HSE gives a defect pair of tin at the gallium position and a nitrogen-site vacancy in Ga1 N1 a total magnetization for charge state q = +2 of 0 μB, a total magnetization for charge state q = +1 of 1 μB and a total magnetization for charge state q = 0 of 0 μB.

r²SCAN gives the (01-12) surface of Y2Co17 (R-3m) (ending in 2 Co over YCo) a WF of 3.91 eV.

r2SCAN with HSE06 band edges gives Sr on Si's site in α-Si3N4 (P31c) (site 6c at 0.08 0.51 0) a ZPL (e⁻ capture at q = -1) of 2.96 eV, a lattice reorganization energy λ (e⁻ capture, initial q = -1) of 0.87 eV, a mean phonon energy ħω for electron capture at q = -1 of 91 meV, a HR factor S, lower limit (e⁻ capture, charge state -1) of 9.5, a classical NMP barrier (e⁻ capture, initial charge state -1) of 1.26 eV and an emission maximum assuming radiative electron capture by a center of charge -1 of 2.09 eV.

r2SCAN+U predicts that a random alloy of Sr6YMn0.75Sc0.25(BO3)6 (P-1) has a heat of formation of -3.16 eV per atom.

r²SCAN gives the (10-11) Co3 Mn4 surface (R-3, no. 148) (terminated by a half layer of Mn over Mn and Co) a direction-averaged surface stress (tensile positive) of 0.5 N/m.

HSE predicts that the (001) surface of RbH2I3O9 (P1) (ending in HO (out of HO2) over O, from the bulk band edges) has a valence band maximum below the vacuum level of 8.04 eV.

r²SCAN predicts that the (10-11) H13 Li1 Mg4 Ru2 surface (P63/mmc, no. 194) (terminated by MgH over MgH3) has an outward relaxation of surface H atoms relative to the slab center of 0.43 Å and an outward relaxation of surface Mg atoms relative to the slab center of -0.31 Å.

r2SCAN with HSE06 band edges predicts that antisite arsenic on the gallium sublattice in Al2 As3 Ga1 (Cc, no. 9) (Δμ at the growth limit of lowest defect ΔHf) has a formation energy in the +2 charge state with the Fermi level at the valence band maximum of 0.13 eV, a formation energy in the +1 charge state with the Fermi level at the valence band maximum of 0.67 eV, a formation energy in the 0 charge state with the Fermi level at the valence band maximum of 1.66 eV, a formation energy in the -1 charge state with the Fermi level at the valence band maximum of 3.65 eV, a formation energy in the -2 charge state with the Fermi level at the valence band maximum of 5.76 eV and a formation energy in the -3 charge state with the Fermi level at the valence band maximum of 8.44 eV.

r2SCAN with HSE06 band edges predicts that lithium at the calcium position in cotunnite-type CaH2 (Δμ at the growth limit of lowest defect ΔHf) has a formation energy in the +1 charge state with the Fermi level at the valence band maximum of 0.63 eV and a formation energy in the -1 charge state with the Fermi level at the valence band maximum of 3.83 eV.

r2SCAN with HSE06 band edges gives interstitial O in ceria (CeO2) (Fm-3m) (in the growth that favours it most) (remark: further charges may be stable) a formation energy in the -2 charge state with the Fermi level at the valence band maximum of 7.21 eV.

HSE gives antisite scandium on the germanium sublattice in Ge1 Sc2 Se4 (Fd-3m, no. 227) an ε(+/0) − Ev of 1.23 eV and an Ec − ε(+/0) of 0.02 eV.

r2SCAN with HSE06 band edges predicts that Sr on Sc's site in Sr2BiScO6 (P21/c) (remark: further charges may be stable) has an ε(0/−) − Ev of 1.04 eV and an Ec − ε(0/−) of 2.67 eV.

r²SCAN gives the (0001) Mo2 O8 Sc1 Tl1 surface (P-3m1, no. 164) (terminated by a half layer of Tl over O) a surface energy γ of 0.19 J m⁻².

r²SCAN gives the (100) surface of SrPtIn6 (P4/mmm) (ending in Sr (out of SrPtIn2) over 4 In and, on the other side, ending in PtIn2 (out of SrPtIn2) over 4 In) an average surface energy of the two slab faces of 0.82 J m⁻² and a mean direction-averaged surface stress (tensile positive) of 0.4 N/m.

r2SCAN+rVV10 with HSE06 band edges predicts that S vacancy in Cu2CdGeTe3S (Cm) (in the growth that favours it most) (remark: further charges may be stable) has a formation energy in the 0 charge state with the Fermi level at the valence band maximum of 1.56 eV.

r2SCAN+rVV10 predicts that Mn1 Ni1 Te2 (P21/c, no. 14) has a single-layer thickness (outermost atoms, center to center) of 4.39 Å, a d_interlayer (bulk) of 7.16 Å and a shortest distance between atoms in adjacent layers of 3.92 Å.

r²SCAN predicts that Ca5 Ge4 (C2/m, no. 12) has a heat of formation of -0.72 eV per atom.

HSE gives lanthanum at the molybdenum position in 2H-MoS2 (P63/mmc, no. 194) (remark: further charges may be stable) a ZPL (e⁻ capture at q = 0) of 1.08 eV, a lattice reorganization energy λ (e⁻ capture, initial q = 0) of 0.02 eV, an emission maximum assuming radiative electron capture by a center of charge 0 of 1.06 eV and a luminescence band width at 300 K for capture of an electron by the defect with charge 0 of 0.08 eV.

r²SCAN predicts that the (102) Cu4 Se3 Tl1 surface (P4/mmm, no. 123) (terminated by Cu over Cu and Se) has a WF of 4.88 eV.

HSE predicts that Ni migration by the vacancy mechanism in CaF2 (Fm-3m) (fluorite-type, on Ca's site, paired with a vacancy of Ca, charge -2, unpaired electrons: 2) has a 3D migration barrier of 1.51 eV and a peak energy of the highest guest-atom jump of 1.40 eV.

r²SCAN predicts that the (011) Sn2 Ta1 surface (Fddd, no. 70) (terminated by Sn over Ta) has a surface energy γ of 1.11 J m⁻².

HSE predicts that the (116) surface of AgIn2AsTe2 (I-4m2) (ending in AgIn2AsTe2 over AgIn2AsTe2, from the bulk band edges) has an electron affinity χ of 4.75 eV.

r²SCAN gives the (103) Fe2 Nd1 Si2 surface (I4/mmm, no. 139) (terminated by Fe over Si) a WF of 3.72 eV.

r²SCAN predicts that the (100) Fe1 Ir7 surface (Fm-3m, no. 225) (terminated by FeIr3 over 4 Ir) has a WF of 5.35 eV.

r2SCAN with HSE06 band edges predicts that an interstitial hydrogen atom in O4 Sc1 V1 (Cmcm, no. 63) has a N_unpaired (q = +1) of 0.00 and a N_unpaired (q = 0) of 1.

HSE gives the (100) Ba2 N5 Nb1 W1 surface (Cmc21, no. 36) (terminated by Ba2 N5 Nb1 W1 over Ba2 N5 Nb1 W1, from the bulk band edges) an electron affinity χ of 1.80 eV.

r2SCAN+rVV10 gives the (011) Sr2 Te4 Zr1 surface (Pbam, no. 55) (terminated by Te over Sr) a direction-averaged surface stress (tensile positive) of 0.2 N/m.

r²SCAN predicts that the (110) surface of WBe12 (I4/mmm) (ending in half a plane of Be over 2 Be and 2 Be) has a surface energy γ of 2.46 J m⁻².

r2SCAN+rVV10 with HSE06 band edges predicts that Hg vacancy in HgBeTe2 (I-42d) has an ε(0/2−) − Ev of 0.24 eV and an Ec − ε(0/2−) of 1.67 eV.

r2SCAN+rVV10 with HSE06 band edges gives Ga1 In1 S3 (Cmc21, no. 36) a p-type pinning level above the valence band edge of 0.61 eV and a depth of the n-type pinning level below EC of -0.15 eV.

HSE predicts that the (111) surface of rock-salt PbTe (Fm-3m) (ending in half a plane of Pb over Te, from the bulk band edges) has an electron affinity χ of 3.16 eV. Measurements on PbTe (Fm-3m) find an electron affinity of 4.7 eV.

r2SCAN+rVV10 predicts that P3 Y4 (R-3m, no. 166) has a heat of formation of -1.59 eV per atom.